{"formula": "LaCu4In", "sg": "F-43m", "xc": "SevenNet-0 (machine-learned potential)", "volume [Å^3/atom]": 16.9}
{"formula": "Li2SrPbSb2", "sg": "P-3m1", "xc": "DFT-HSE06", "volume [Å^3/atom]": 26.6}
{"formula": "Al3BN2P2", "sg": "P-4m2", "case": "(001) plane strained biaxially by +0.8%", "xc": "DFT-HSE06", "volume [Å^3/atom]": 12.9}
{"formula": "ordered TaAs0.5P0.5", "sg": "Pmc21", "xc": "PET-OMAD-S (machine-learned potential)", "volume [Å^3/atom]": 16.5}